Task: estimate the r2SCAN+rVV10 result for V2TeI2 [P-3m1, No. 164].
Answer: volume 28.4 Å³/atom

Q: What does r2SCAN+rVV10 give for Mn2GeTe3 [R-3m, No. 166]?
A: The formation energy is -0.36 eV/atom.

Q: What does r2SCAN+rVV10 give for mercury(II) metavanadate [C2/c, No. 15]?
A: The net magnetic moment is 0.00 μB/atom.

Q: What does DFT (PBE) give for Ca2MnP2 [Ibam]?
A: The formation energy is -0.96 eV/atom.

Task: estimate the G₀W₀@r2SCAN, before the exciton result for Na3Nb3O6(BO3)2 [P31m, No. 157].
Answer: computed band gap by G0W0, before the exciton 4.83 eV

Task: estimate the r2SCAN+rVV10 result for cesium cobalt trichloride [P63/mmc, No. 194].
Answer: spin polarisation of a current along its best direction 0.0 %, largest altermagnetic splitting 0.00 eV, mean altermagnetic splitting 0.000 eV and lead of the best altermagnetic order over the best other -413.0 meV per magnetic atom

Task: estimate the r2SCAN meta-GGA result for MgInAlF6 [Imma, No. 74] (spin polarization neglected).
Answer: volume 13.8 Å³/atom

Task: estimate the r2SCAN+D4 result for Si2I2Br3 [P-1, No. 2].
Answer: net magnetic moment 0.00 μB/atom

Task: estimate the r2SCAN meta-GGA result for ZrCoSn [P-62m, No. 189].
Answer: net magnetic moment 0.00 μB/atom

Task: estimate the r2SCAN meta-GGA result for YAu2Ga2 [I4/mmm, No. 139].
Answer: formation energy -0.64 eV/atom

Task: estimate the r2SCAN+U result for Li3Mg2Cr3O8 [F222, No. 22].
Answer: formation energy -2.56 eV/atom

Q: What does DFT (PBE) give for Ni2TaAl [Fm-3m, No. 225]?
A: The density is 10.07 g/cm³, the energy above competing phases is 11 meV/atom, the cohesive energy is 5.73 eV/atom and the states at Fermi level is 0.56 per eV per atom.

Task: estimate the r2SCAN+rVV10 result for KAg2NbSe4 [I-42m, No. 121].
Answer: density 5.06 g/cm³, energy above competing phases 80 meV/atom and cohesive energy 3.78 eV/atom

Q: What does r2SCAN+rVV10 give for CsPd2Sb2 [C2/m, No. 12]?
A: The density is 6.59 g/cm³, the energy above competing phases is 35 meV/atom, the cohesive energy is 3.56 eV/atom and the states at Fermi level is 0.35 per eV per atom.

Q: What does r2SCAN meta-GGA give for NaBaSeF [P4/nmm, No. 129]?
A: The formation energy is -2.63 eV/atom.

Task: estimate the r2SCAN meta-GGA result for SrIrTcO6 [P-31c, No. 163].
Answer: largest atomic moment 0.91 μB, magnetisation 0.00 T and size of the spin polarisation at Fermi level 100 %

Q: What does r2SCAN meta-GGA give for Be2Ti2N3 [R-3m, No. 166]?
A: The density is 4.50 g/cm³, the cohesive energy is 5.92 eV/atom and the states at Fermi level is 0.203 per eV per atom.

Task: estimate the r2SCAN meta-GGA result for WOs3 [P63/mmc, No. 194].
Answer: formation energy -0.05 eV/atom

Q: What does r2SCAN meta-GGA give for suredaite (PbSnS3)?
A: The net magnetic moment is 0.00 μB/atom.

Task: estimate the r2SCAN meta-GGA result for MnHfO3 [R-3, No. 148].
Answer: formation energy -2.99 eV/atom

Task: estimate the r2SCAN+rVV10 result for V3O2F4 [Pbcn, No. 60].
Answer: net magnetic moment 0.78 μB/atom

Q: What does r2SCAN+rVV10 give for Bi2Sn2Te2S3 [P-3m1, No. 164] (orbitals: Bi S Sn Te)?
A: The computed excess of a free layer's least direct gap over its band gap is 0.05 eV, the depth of a free layer's highest filled level below the vacuum's is 5.04 eV, the step in the vacuum level across a free layer is 0.00 eV, the computed excess of a free layer's band gap over the crystal's is 0.33 eV and the net moment of a free layer is 0 μB per nm².

Q: What does r2SCAN meta-GGA give for Li2Fe3Ni9Si4P3 [P-6, No. 174]?
A: The density is 6.14 g/cm³, the cohesive energy is 4.70 eV/atom and the states at Fermi level is 0.351 per eV per atom.

As measured, Tl4SiS4 (phase not stated) has a band gap of 2.2 eV.
Task: estimate the DFT (PBE) result for Tl4SiS4 [P-421c].
Answer: computed band gap 1.73 eV